Computed values

crystal  space group  case  method  remark  result
Ir(111) surface with a 1/4 ML (2×2) oxygen overlayer in fcc hollow sites  -  Ti atom (bonded to 4 Br, and to O and Ir of the surface) of intact adsorbed TiBr4, 0.98 nm⁻² coverage  r²SCAN ΔSCF on r²SCAN+rVV10 geometries  its lab check passed, but had no case like this; its calibration, in a metal, may not carry over; at best metastable, as a reacted form is lower; a bond of the surface opens; less sure for a transition metal in a compound  BE(Ti 2p3/2) relative to the Fermi edge with single-line experimental calibration 455.42 eV
In-Ga-Zn oxide (amorphous, 3:2:1 metal atomic ratio)  -  melt-quench model no. 7, without defects  LAK ΔSCF on r²SCAN geometries  such values missed their lab check; a learned potential made the glass  offset of the average oxygen 1s minus indium 3d binding-energy difference from the crystalline In$_{2}$O$_{3}$ value 0.00 eV; change in the average O 1s − Ga 2p binding energy difference relative to crystalline β-Ga$_{2}$O$_{3}$ -0.32 eV; offset of the average oxygen 1s minus zinc 2p binding-energy difference from the crystalline ZnO value -0.22 eV
O at an interstitial site near the interface between (0001)-oriented 4H-SiC and its Al$_{2}$O$_{3}$ overlayer  -  0.4 Å into the amorphous Al2O3 from interface 2, the C face, (000-1), of 4H-SiC against Al2O3, bonded to 1 C + 2 Si at charge +2, bonded to 1 Al + 1 C at charge -2  r²SCAN  one site in one model; one charge is only metastable; its depth differs with its charge; the same calculation in HSE06 missed its lab check  (+2/0) charge transition level above the VBM of 4H-SiC -0.21 eV
unmodified tantalum (110)  -  ordered monolayer of the phosphonic acid C8H19O3P (R-PO(OH)2 → RPO3* + H2, R = octyl)  BEEF-vdW on rev-vdW-DF2 geometries  not checked against measurements; a small difference, which magnifies errors  differential reaction energy per molecule from 3.72 to 4.35 molecules/nm² (negative = favorable) -3.7 eV; differential reaction energy per molecule from 4.35 to 5.21 molecules/nm² (negative = favorable) -0.6 eV
NiCl$_{2}$ on Al/Ni-terminated NiAl(110) with 12.8 preadsorbed Al atoms/nm²  -  simulation cell of 0.94 nm² in the surface plane  rev-vdW-DF2  it may split as it lands  net adsorbate charge (Bader partitioning of the electron density) -2.93 e; work-function difference between the surface with and without the adsorbate 0.70 eV; highest unscaled harmonic adsorbate frequency ω$_{max}$ 305 cm-1
gaseous SnMe(vinyl)  -  name: methyl(vinyl)tin  binary-encounter-Bethe (BEB) theory on G0W0 levels//ωB97X-D3(BJ)  this method missed its lab check  total electron ionization (EI) cross-section maximum 13.5 Å²
TiSi2  Fddd  C54 structure, axes b < a < c, in compression along [100], other stresses relaxed  r²SCAN  -  stored elastic energy at 0.8% strain in compression 0.9 meV/atom; stored elastic energy at 2% strain in compression 6.0 meV/atom; stored elastic energy at 4% strain in compression 25.5 meV/atom; stored elastic energy at 6% strain in compression 61.1 meV/atom; stored elastic energy at 8% strain in compression 115.2 meV/atom; stored elastic energy at 10% strain in compression 190.4 meV/atom
a single Re adatom on Mo(110), with half a layer of O in threefold hollows (2×1)  -  including any reaction with the surface  r²SCAN+rVV10  this method missed its lab check; it reacts with the surface, and a lower structure may well be missing  adatom adsorption energy vs. free atom, sign chosen so that positive means bound 4.76 eV
monoclinic HfO$_{2}$  P2$_{1}$/c, no. 14  Ca on the Hf site (CaHf), charge -1, spin 1/2, about C1 symmetry, nucleus: Hf with 7 O at 2.04 to 2.22 Å, 2.2 Å from the atom with the most spin  HSE  this charge is never the stable one; the isotropic part lacks core polarization  A$_{iso}$(¹⁷⁷Hf) -15.9 MHz; axial part (A∥ − A$_{iso}$)/2 of the ¹⁷⁷Hf hyperfine tensor -0.69 MHz
bare amorphous Al2O3  -  N atom (in C4H12NSi; bonded to 2 C and Si, and to Al of the surface) of reacted SiMe3(NMe2) (split into C4H12NSi (on Al and O) and CH3 (on Al)), coverage 0.90 per nm²  HSE06 ΔSCF on r²SCAN+rVV10 geometries  its lab check passed, but had no case like this; one small patch, and a learned potential made the glass; other products may be lower  E$_{B}$(N 1s) (adsorbate-free surface E$_{vac}$ = 0, calibrated to one experimental line) 405.24 eV
transition state for the gas-phase ligand-exchange reaction BH$_{2}$Br + SiH$_{4}$ → BH$_{3}$ + SiH$_{3}$Br  -  on the singlet surface  ωB97X-D3(BJ)  -  interatomic distance R(Si-Br) of the incipient bond 2.46 Å; Mayer bond order (MBO) of the Si–Br bond being formed 0.66
B at the Σ3 (112)[1-10] symmetric tilt grain boundary (coherent twin) in bcc W  -  interstitial, 2.71 solute atoms per nm²  LAK + Landauer transport  the same calculation in r2SCAN missed its lab check on pure metals' clean boundaries; may not be converged  increase in resistance-area product over the clean boundary 0.3 fΩ m²; resistance–area product (RA) 1.40 fΩ m²; mean electron reflection probability 50.6 %; area-normalized Landauer conductance 0.3612 ×10¹⁵ S/m²
(101) surface of α-cristobalite SiO$_{2}$ with 4.9 Q³ silanols/nm²  -  band of the O-H stretch of OH bonded to Ge (one mode per cell) at the reacting site before the step Ge-O-H* + Hf(NMe2)4 → Ge-O-Hf(NMe2)3* + HNMe2 (earlier: GeCl4 binds at O-H and loses Cl as HCl, then H2O replaces the grafted group's Cl with OH, releasing HCl (three times)), lateral cell size 1.6 nm²  GGA-PBEsol  not checked against measurements; rough, from few k-points  infrared intensity per cell, sum of the two in-plane polarizations 7.9 km/mol
SiH$_{3}$CH$_{3}$ adsorbed on Si-terminated CoSi$_{2}$(111) precovered with 3.4 acac per nm²  -  1.49 nm² cell, acac: acetylacetonate  RPBE//rev-vdW-DF2  the same calculation in rev-vdW-DF2 missed its lab check on clean surfaces; the surface itself rearranges; the layer has a lower arrangement that the search missed  adsorbate binding energy (negative = attractive) 0.23 eV
Ge–Ge bond scission in GeH$_{2}$(OH)-GeH$_{3}$ (Ge cluster model) by aqueous OH⁻ in the presence of N(CH$_{3}$)$_{4}$⁺  -  3 additional explicit water molecules, 1 M preassociated etchant, associative pathway  ωB97M-V/C-PCM//B3LYP-D4  this method missed its lab check  Gibbs energy ΔG of the post-reactive complex relative to the reactants at infinite separation (25 °C) 9.4 kJ mol⁻¹
In-Ga-Zn oxide (amorphous, 1:4:1 metal atomic ratio)  -  Ga atom (bonded to 4 O; 2.47 Å from the defect) at interstitial H (charge -1; as a hydroxyl; nearest metals Ga at 2.5 Å, Ga at 2.7 Å, In at 2.7 Å, In at 2.7 Å and Zn at 2.8 Å)  HSE06 on r²SCAN geometries  such values missed their lab check; a learned potential made the glass; metals trap two of the electrons, and in HSE06 such forms are almost never as stable as charge +1; includes a lasting rearrangement of the glass  ⁷¹Ga quadrupolar coupling constant C_Q 11.2 MHz
baddeleyite (ZrO$_{2}$)  -  Hf–Y defect pair (HfZr–YZr), net charge -1 e  r²SCAN  such values missed their lab check  O 1s binding energy shift relative to defect-free bulk in the initial-state approximation (single atom 4.7 Å from the defect centre) -0.27 eV
the gas-phase ligand exchange B(CH3)3 + Si(CH3)3(N(CH3)2) → B(CH3)2(N(CH3)2) + Si(CH3)4  -  -  PW6B95-D3(BJ)//ωB97X-D3(BJ)  not checked against measurements  Δ$_{r}$H(298 K) -76.4 kJ mol⁻¹
3C-SiC  -  Al–H defect pair (Al$_{\mathrm{Si}}$–H$_{\mathrm{i}}$), 3C polytype, charge 0, Cs symmetry, atom: the defect's Al, with 1 H and 4 C as neighbours  r²SCAN  -  maximum eigenvalue of the atom's 3×3 on-site Hessian block (all other atoms frozen) 25.8 eV/Å²; middle eigenvalue of the on-site force-constant matrix with all other atoms held fixed 24.4 eV/Å²; minimum principal value of the onsite force-constant tensor Φ$_{ii}$ (all other atoms clamped) 11.3 eV/Å²
bare (010) β-Ga$_{2}$O$_{3}$  -  surface Ga atom (bonded to 3 O, and to Cl of the adsorbate; 0.1 Å below the adsorbate-free surface's top heavy atom; Ga-O 1.76 to 1.87 Å, Ga-adsorbate Cl 2.36 Å) beside reacted SiMe3Cl (split into C3H9Si (on O) and Cl (on Ga)), 0.73 nm⁻² coverage  PBEsol ΔSCF on r²SCAN+rVV10 geometries  its lab check passed, but had no case like this; the surface is metastable, as it has a lower form; other products may be lower  Ga 2p3/2 binding energy shift relative to the substrate peak 0.13 eV
an extra Mo atom in amorphous Al2SiO5  -  charge 0, mean over cells' lowest sites  PBEsol on r²SCAN geometries  not checked against measurements; a learned potential made the glass; this method may prefer other sites  solution energy relative to bulk Mo 4.26 eV; solution energy with a gas-phase Mo atom as reference -2.85 eV
bare (0001) β-Si$_{3}$N$_{4}$  -  surface Si atom (bonded to 3 N, and to N of the adsorbate; 0.2 Å below the adsorbate-free surface's top heavy atom; one of 2 alike) beside reacted HfCp(NMe2)3 (split into C11H22HfN3 (on N and Si) and H (on N)), 0.67 nm⁻² coverage  r²SCAN+rVV10  the surface is metastable, as it has a lower form; other products may be lower  shortest Si-N bond distance 1.64 Å; longest Si-N bond distance 1.79 Å; surface–adsorbate Si–N bond length 1.86 Å
Si (Fd-3m) with O on 1.56% of the Si sites (7.7×10²⁰ cm⁻³)  -  periodic array of neutral dopants, at the undoped r2SCAN lattice, site symmetry mm2, no spin-orbit coupling  HSE06 on r²SCAN geometries  not checked against measurements  calculated mean energy of the in-gap impurity band above the valence band maximum 0.98 eV; calculated lower edge of the in-gap impurity band relative to the VBM 0.79 eV; calculated in-gap impurity band maximum above the valence band edge 1.18 eV; electron occupancy of the impurity band in the bandgap 0.0 %; O contribution to the impurity band in the band gap 2 %; in-gap IB weight on the NN atoms of O 48 %
Rh(111) (clean)  -  band of the rock of CH3 bonded to two Rh (the higher in wavenumber of 2 such; one mode per cell) at the reacting site after the step AlMe3 → AlMe2* + Me*, lateral cell size 1.0 nm²  rev-vdW-DF2  not checked against measurements; the product may have lower forms  IR intensity per cell with the field normal to the surface 0.0 km/mol
monoclinic P21/c Hf$_{0.5}$Zr$_{0.5}$O$_{2}$ co-doped with Sc (9.38%) and V (9.38%) on the cation sublattice  -  no applied stress, one SQS realization with cell contents Hf$_{13}$Zr$_{13}$Sc$_{3}$V$_{3}$O$_{64}$  HSE  -  mean strain-clamped static permittivity, electronic plus ionic 21.3; lowest principal static κ at fixed strain 16.1; median principal value of the static relative permittivity tensor, constant strain 22.1; largest principal low-frequency dielectric constant, clamped (fixed strain) 25.8
transition state for the gas-phase ligand-exchange reaction AlH(CH$_{3}$)$_{2}$ + SiCl(CH$_{3}$)$_{3}$ → AlH(CH$_{3}$)Cl + Si(CH$_{3}$)$_{4}$  -  on the singlet surface  ωB97X-D3(BJ)  -  modulus of the imaginary frequency ω‡ 248 cm-1; length of the additional Al-Si bond between the two reactants 2.85 Å; Al-Si Mayer bond order (extra bond between the reactants) 0.14; Σq_Hirshfeld (atoms of reactant 1) -0.11 e
La$_{2}$Si$_{2}$O$_{7}$ glass  -  one N2 molecule  PBE0-D3(BJ) on r²SCAN+rVV10 geometries  not checked against measurements; a learned potential made the glass; in some cells a lower path may be missing, or what the saddle joins is unconfirmed, or the top is approximate, as no saddle converged, or a lower site may be missing, or the barrier is only a lower bound for its path, or one of the path's saddles is unconfirmed, so the barrier may be too low  energy barrier for diffusion along the easiest path through the glass (highest point minus lowest-energy site, median of 5 supercells) 1.95 eV
I/TiN(100) with 2.8 I atoms nm⁻² adsorbed on the originally clean surface  -  reaction HI(g) → I(surface) + 1/2 H2(g), lateral cell area of 0.71 nm²  r²SCAN+rVV10  not checked against measurements  ΔE$_{r}$ averaged over coverage from 0 to this value -1.91 eV
amorphous In-Ga-Zn oxide (In:Ga:Zn = 4:1:1)  -  O atom (bonded to 4 In; 3.58 Å from the defect) at an O vacancy with one H 3.6 Å away (charge -1; as H on metal; the missing O was bonded to 2 In, 1 Ga and 1 Zn; the metals nearest to the vacant site are Zn at 1.8 Å, In at 1.8 Å, Zn at 2.5 Å, In at 2.7 Å and In at 3.5 Å)  r²SCAN  such values missed their lab check; a learned potential made the glass; it may ionize in a larger cell; metals trap two of the electrons, and in HSE06 such forms are almost never as stable as charge +1  ¹⁷O quadrupolar coupling constant C_Q 2.34 MHz; quadrupole asymmetry parameter η 0.70
amorphous In-Ga-Zn oxide (In:Ga:Zn = 3:1:2)  -  O atom (bonded to 3 In and 1 Zn; 3.51 Å from the defect) at an O vacancy (charge 0; the missing O was bonded to 2 In, 1 Ga and 1 Zn; nearest metals In at 1.7 Å, Ga at 1.8 Å, In at 2.7 Å, Zn at 2.7 Å and Ga at 3.6 Å)  r²SCAN  not checked against measurements; a learned potential made the glass; with the core hole its sign may differ  initial-state O 1s binding energy relative to the average for oxygen in the defect-free film -0.31 eV; initial-state O 1s core-level binding energy shift relative to the same atom in the defect-free structure -0.02 eV
wurtzite AlN  -  Li–Zn defect pair (LiAl–ZnAl), charge -1, spin 1, about Cs symmetry, nucleus: Al with 4 N at 1.87 to 1.91 Å, 1.91 Å from the atom with the most spin  HSE  the isotropic part lacks core polarization  isotropic hyperfine parameter a for ²⁷Al -12.2 MHz; ²⁷Al anisotropic hyperfine constant b (A∥ = a + 2b) 0.66 MHz
perovskite cell of 8 CaTiO$_{3}$ units with co-substitution of 1 Ca by Bi and 1 Ti by Sc  -  single SQS realization, relaxed to zero stress then held at constant strain, P1 symmetry, a ≤ b ≤ c in the pseudocubic frame, monodomain state at 0 K  r²SCAN+rVV10 with PBEsol's Born charges and ε∞  this method missed its lab check; the perovskite cell's tilts and polarity may come from its cation order; functionals disagree on how polar it is; seems to include a switch that may be irreversible; the cell is polar, so this may be a frozen ferroelectric's response; r2SCAN+rVV10 overestimates undoped CaTiO3's permittivity  ε$_{r}$ along b between E = −1 and +1 MV/cm 161; induced dipole moment per unit volume along b at 1 MV/cm (dielectrically stiffer sense) 10.29 μC/cm2; energy stored per unit volume in a 1 MV/cm field along the stiffer of the ±b directions 4.66 J/cm³; field-induced polarization at 1 MV/cm along b in the softer sense 18.01 μC/cm2; energy stored per unit volume in a 1 MV/cm field along the softer of the ±b directions 6.34 J/cm³